Q: What does r²SCAN shifted to the HSE06 gap give for Ca2NpVO6 (space group P21/c)?
A: The n∞ is 2.42, the high-frequency dielectric constant is 5.87, the n(589 nm) is 3.08, the birefringence Δn at long wavelengths is 0.042, the refractive-index anisotropy at 589 nm is 0.127 and the photon energy at which the direct absorption coefficient reaches 1 μm⁻¹ is 2.15 eV.

Q: What does r²SCAN+U shifted to the HSE06 gap give for KFe(HSO₄)(SO₄)·2H₂O (space group P1)?
A: The n∞ is 1.57, the high-frequency dielectric constant is 2.46, the n(589 nm) is 1.58, the birefringence Δn at long wavelengths is 0.025, the refractive-index anisotropy at 589 nm is 0.026 and the Abbe number Vd is 72.

Q: What does r²SCAN+rVV10 shifted to the HSE06 gap give for Tl₂Au₂UTe₄ (space group C2/m)?
A: The n∞ is 3.49, the high-frequency dielectric constant is 12.2, the n(589 nm) is 4.10, the birefringence Δn at long wavelengths is 0.261, the refractive-index anisotropy at 589 nm is 0.685 and the photon energy at which the direct absorption coefficient reaches 1 μm⁻¹ is 1.26 eV.

Task: estimate the r²SCAN+U+rVV10 shifted to the HSE06 gap result for CoMnO₄ (space group Pmc2₁).
Answer: n∞ 2.67, high-frequency dielectric constant 7.12, n(589 nm) 2.92, birefringence Δn at long wavelengths 0.582, refractive-index anisotropy at 589 nm 0.696 and photon energy at which the direct absorption coefficient reaches 1 μm⁻¹ 2.79 eV

Task: estimate the r²SCAN shifted to the HSE06 gap result for MgTi₂O₅ (space group P2₁).
Answer: n∞ 2.09, high-frequency dielectric constant 4.35, n(589 nm) 2.15, birefringence Δn at long wavelengths 0.081, refractive-index anisotropy at 589 nm 0.089 and Abbe number Vd 25
Experiment gives MgTi2O5 (Cmcm) a refractive index of 2.11 (at 589 nm, least principal value).

Q: What does r²SCAN shifted to the HSE06 gap give for Na2Hg2OsO6 (space group C2/m)?
A: The n∞ is 2.19, the high-frequency dielectric constant is 4.81, the n(589 nm) is 2.37, the birefringence Δn at long wavelengths is 0.468, the refractive-index anisotropy at 589 nm is 0.637 and the photon energy at which the direct absorption coefficient reaches 1 μm⁻¹ is 2.27 eV.

Q: What does r²SCAN shifted to the HSE06 gap give for SrHfO3 (space group R-3)?
A: The n∞ is 1.88, the high-frequency dielectric constant is 3.55, the n(589 nm) is 1.91, the birefringence Δn at long wavelengths is 0.037, the refractive-index anisotropy at 589 nm is 0.039 and the Abbe number Vd is 48.

Task: estimate the r²SCAN+rVV10 shifted to the HSE06 gap result for HgCd4Se5 (space group R3m).
Answer: n∞ 2.66, high-frequency dielectric constant 7.08, n(589 nm) 2.68, birefringence Δn at long wavelengths 0.044, refractive-index anisotropy at 589 nm 0.092 and photon energy at which the direct absorption coefficient reaches 1 μm⁻¹ 1.01 eV